[SOGGA11] chalcopyrite CuBSe₂: lowest photon energy hν with α ≥ 10 μm⁻¹ = 2.382 eV, power reflection coefficient at 589 nm = 36.05 %, refractive index at 589 nm = 4.003, imaginary refractive index (589 nm) = 0.092, refractive index at 193 nm = 2.565, imaginary refractive index (193 nm) = 2.301